an O vacancy near the interface of amorphous HfO2 on amorphous InGaZnO4, 4.0 Å into the amorphous InGaZnO4 from interface 1, at a site bonded to 3 Ga; HISS (remark: one site in one model; one charge is only metastable; the glass itself may hold the carrier; includes a wider rearrangement of the stack; not converged with the cell's size; a lower structure may be missing; the same calculation in HSE06 missed its lab check); transition level above valence band of amorphous InGaZnO4 (+2/+1) 4.27 eV
O vacancy with added NH near the interface of amorphous Al2O3 on amorphous InGaZnO4, a-InGaZnO4 side of interface 1, d = 0.2 Å; DFT (r2SCAN) (remark: one site in one model; a metastable level in HSE06; the glass itself may hold the carrier; the passivant doesn't stay bonded at the defect; includes a wider rearrangement of the stack; an unsure charge correction; the same calculation in HSE06 missed its lab check); transition level above valence band of amorphous InGaZnO4 (+3/+2) 1.07 eV
hydrogen interstitial close to the amorphous SiO2/amorphous InGaZnO4 interface, 0.9 Å inside a-InGaZnO4 from interface 1, coordinated by 1 O (q = +1) or 2 Ga (q = -1); HISS (remark: one site in one model; one charge is only metastable; the glass itself may hold the carrier; the same calculation in HSE06 missed its lab check); transition level above valence band of amorphous InGaZnO4 (+1/-1) 4.43 eV